Calculated properties

When CoZr2Si (#38) is calculated with r²SCAN, the nearest-neighbour bond length d(Co–Si) is 2.46 angstrom, the nearest-neighbour bond length d(Zr–Co) is 2.72 angstrom and the nearest-neighbour bond length d(Zr–Si) is 2.74 angstrom.
When Fe4ThAs12 (#204) is calculated with r²SCAN, the nearest-neighbour bond length d(Fe–As) is 2.34 angstrom and the nearest-neighbour bond length d(Th–As) is 3.12 angstrom.
We ran r²SCAN on Ti2AgC (P63/mmc) and found that its nearest-neighbour bond length d(Ti–C) is 2.10 angstrom and its nearest-neighbour bond length d(Ti–Ag) is 2.95 angstrom.
When La3Ni2Si2 (Immm) is calculated with r²SCAN, the nearest-neighbour bond length d(Ni–Si) is 2.37 angstrom, the nearest-neighbour bond length d(La–Ni) is 2.92 angstrom and the nearest-neighbour bond length d(La–Si) is 3.15 angstrom.
We ran r2SCAN+rVV10 on C10H5BrF6O3S (P-1) and found that its nearest-neighbour bond length d(C–H) is 1.08 angstrom, its nearest-neighbour bond length d(C–F) is 1.32 angstrom, its first-neighbor distance r(C–C) is 1.33 angstrom, its nearest-neighbour bond length d(C–O) is 1.40 angstrom, its nearest-neighbour bond length d(O–S) is 1.42 angstrom and its nearest-neighbour bond length d(C–Br) is 1.90 angstrom.
When RbMgNiCl6 (C2) is calculated with r2SCAN+U+rVV10, the nearest-neighbour bond length d(Ni–Cl) is 2.25 angstrom, the nearest-neighbour bond length d(Mg–Cl) is 2.41 angstrom and the nearest-neighbour bond length d(Rb–Cl) is 3.22 angstrom.
When MnRhGa2 (P4/mmm) is calculated with r²SCAN, the nearest-neighbour bond length d(Mn–Ga) is 2.68 angstrom and the nearest-neighbour bond length d(Rh–Ga) is 2.68 angstrom.
We ran r²SCAN on FePd3As2 (C2/m) and found that its nearest-neighbour bond length d(Fe–As) is 2.36 angstrom and its nearest-neighbour bond length d(Pd–As) is 2.44 angstrom.
We ran r2SCAN+rVV10 on K7O2IBr2 (#139) and found that its nearest-neighbour bond length d(K–O) is 2.52 angstrom, its nearest-neighbour bond length d(K–Br) is 3.29 angstrom and its nearest-neighbour bond length d(K–I) is 3.66 angstrom.
We ran r2SCAN+rVV10 on La6CBi3 (#14) and found that its nearest-neighbour bond length d(La–C) is 2.62 angstrom and its nearest-neighbour bond length d(La–Bi) is 3.20 angstrom.
When Ac4O8PCl (#31) is calculated with r²SCAN, the nearest-neighbour bond length d(P–O) is 1.54 angstrom, the nearest-neighbour bond length d(Ac–O) is 2.43 angstrom and the nearest-neighbour bond length d(O–Cl) is 3.19 angstrom.
We ran r²SCAN on Rh2BaAsP (#107) and found that its nearest-neighbour bond length d(Rh–P) is 2.33 angstrom, its nearest-neighbour bond length d(Rh–As) is 2.47 angstrom and its nearest-neighbour bond length d(Ba–P) is 3.40 angstrom.
We ran r²SCAN on NbZr4N4 (#87) and found that its nearest-neighbour bond length d(Zr–N) is 2.22 angstrom and its nearest-neighbour bond length d(Nb–N) is 2.24 angstrom.
When Zn2AuPtBa (#107) is calculated with r²SCAN, the nearest-neighbour bond length d(Pt–Zn) is 2.55 angstrom, the nearest-neighbour bond length d(Au–Zn) is 2.67 angstrom and the nearest-neighbour bond length d(Ba–Au) is 3.43 angstrom.
We ran r2SCAN+U+rVV10 on VRbCl5 (#44) and found that its nearest-neighbour bond length d(V–Cl) is 2.20 angstrom and its nearest-neighbour bond length d(Rb–Cl) is 3.16 angstrom.
We ran r2SCAN+U on NpTlK2Cl6 (#14) and found that its nearest-neighbour bond length d(Np–Cl) is 2.75 angstrom, its nearest-neighbour bond length d(Tl–Cl) is 3.12 angstrom and its nearest-neighbour bond length d(K–Cl) is 3.14 angstrom.